Compound, Case, Method, Remark, Energy of the heaped or upright form less the flat-lying form [eV]
"a 4-atom Cu cluster on bare cubic TaN(100), distorted", unreacted with the surface, RPBE, "the same calculation in r2SCAN+rVV10 missed its lab check; a soft, vacancy-free slab, unlike the real crystal", 0.43
supported Sb_6 cluster on bare GaN(10-10), adsorbed without reacting with the surface, r2SCAN+rVV10, "this method missed its lab check; a larger cell may hold a lower, longer shape; the flat form isn't level", -0.56
Mo_6/ML-MoSe2 (ML = monolayer), adsorbed without reacting with the surface, rev-vdW-DF2, the same calculation in r2SCAN+rVV10 missed its lab check; rests on an intact structure that is metastable against reacting with the surface, -2.04
Rh4 cluster on Rh(111), adsorbed without reacting with the surface, r2SCAN+rVV10, this method missed its lab check; the slab's magnetism may be an artefact; its magnetic state differs between methods, 1.40
Co_4 on graphene, adsorbed without reacting with the surface, r2SCAN+rVV10, this method missed its lab check, -0.99
Ir_4/ML-MoS2 (ML = monolayer), adsorbed without reacting with the surface, rev-vdW-DF2, the same calculation in r2SCAN+rVV10 missed its lab check, -0.65
a 4-atom Ag cluster on Ti(0001), unreacted with the surface, DFT-PBEsol, "the same calculation in r2SCAN+rVV10 missed its lab check; a larger cell may hold a lower, longer shape; the program warned about an electronic state; the slab's magnetism may be an artefact", 1.35
Pt_4/α-Al2O3(0001) (clean surface), adsorbed without reacting with the surface, r2SCAN+rVV10, this method missed its lab check; the flat form isn't level, 0.43
cluster of 3 Ag atoms on the 2×1-reconstructed Si(100) surface with one H adsorbed on each dimer atom, adsorbed without reacting with the surface, rev-vdW-DF2, the same calculation in r2SCAN+rVV10 missed its lab check; the flat form isn't level, -0.08
Mo_4/ML-WSe2 (ML = monolayer), adsorbed without reacting with the surface, r2SCAN+rVV10, this method missed its lab check; rests on an intact structure that is metastable against reacting with the surface, -0.32
a 3-atom Ir cluster on bare TiN(100), unreacted with the surface, RPBE, the same calculation in r2SCAN+rVV10 missed its lab check, -0.60
W_4/ML-WS2 (ML = monolayer), adsorbed without reacting with the surface, r2SCAN+rVV10, this method missed its lab check; rests on an intact structure that is metastable against reacting with the surface, -1.13
a 3-atom In cluster on W(110), unreacted with the surface, DFT-PBEsol, the same calculation in r2SCAN+rVV10 missed its lab check, 1.34
"a 4-atom Al cluster on bare Ge(100), with buckled dimers (p(2×2))", unreacted with the surface, HSE06+D3(BJ)//r2SCAN+rVV10, the same calculation in r2SCAN+rVV10 missed its lab check; an atom lies within the surface, 0.79
Ir cluster (n = 6) deposited on α-cristobalite SiO2(101) with 4.9 Q³ (single) silanols per nm², adsorbed without reacting with the surface, HSE06+D3(BJ)//r2SCAN+rVV10, the same calculation in r2SCAN+rVV10 missed its lab check; may include a change of the surface itself; rests on an intact structure that is metastable against reacting with the surface; the flat form isn't level, -1.07
"4-atom rhodium cluster on oxygen-covered Ru(0001) (1/4 monolayer, hcp hollows, 2×2)", adsorbed without reacting with the surface, DFT-PBEsol, "the same calculation in r2SCAN+rVV10 missed its lab check; a larger cell may hold a lower, longer shape; rests on an intact structure that is metastable against reacting with the surface", 0.67
a 3-atom Rh cluster on β-Si3N4(10-10) with 4.5 NH2 and 4.5 NH per nm², unreacted with the surface, r2SCAN+rVV10, this method missed its lab check; may include a change of the surface itself; the program warned about an electronic state; the flat form isn't level, 0.06
supported Rh_6 cluster on bare TaC(100), adsorbed without reacting with the surface, r2SCAN+rVV10, "this method missed its lab check; a larger cell may hold a lower, longer shape", 0.29
W_5/ML-MoTe2 (ML = monolayer), adsorbed without reacting with the surface, rev-vdW-DF2, the same calculation in r2SCAN+rVV10 missed its lab check; the flat form isn't level, -2.40
supported Al_4 cluster on bare MgO(100), adsorbed without reacting with the surface, HSE06+D3(BJ)//r2SCAN+rVV10, the same calculation in r2SCAN+rVV10 missed its lab check, 0.83
5-atom Rh cluster on the Ir(111) surface, adsorbed without reacting with the surface, DFT-PBEsol, the same calculation in r2SCAN+rVV10 missed its lab check; its magnetic state differs between methods, 1.10
supported In_3 cluster on bare AlN(10-10), adsorbed without reacting with the surface, r2SCAN+rVV10, this method missed its lab check, 1.04
Cu_2 on clean rutile TiO2(110), adsorbed without reacting with the surface, rev-vdW-DF2, "the same calculation in r2SCAN+rVV10 missed its lab check; the heaped form may be barely stable, or a saddle; depends on the slab's thickness", 1.02
a 3-atom Sn cluster on Co(0001), unreacted with the surface, RPBE, the same calculation in r2SCAN+rVV10 missed its lab check, 1.46
a 6-atom Sb cluster on Mo(110), unreacted with the surface, r2SCAN+rVV10, this method missed its lab check, 4.39
2-atom silver cluster supported on monolayer HfS2 in the 1T phase, adsorbed without reacting with the surface, r2SCAN+rVV10, this method missed its lab check, 0.24
6-atom Pd cluster on clean W2N(001) in the tetragonal β-Mo2N structure type, adsorbed without reacting with the surface, RPBE, "the same calculation in r2SCAN+rVV10 missed its lab check; the surface is metastable, as it has a lower form; the flat form isn't level", 1.19
supported Ag_3 cluster on bare NiAl(110), adsorbed without reacting with the surface, r2SCAN+rVV10, this method missed its lab check, 1.00
Ti_5 adsorbed on a 2D h-BN monolayer, adsorbed without reacting with the surface, rev-vdW-DF2, the same calculation in r2SCAN+rVV10 missed its lab check, 0.00
Cu_4/α-MoO3(010) (clean surface), adsorbed without reacting with the surface, rev-vdW-DF2, the same calculation in r2SCAN+rVV10 missed its lab check; may include a change of the surface itself, -0.94
a 2-atom Ir cluster on bare ZrN(100), unreacted with the surface, r2SCAN+rVV10, this method missed its lab check; the program warned about an electronic state, 1.71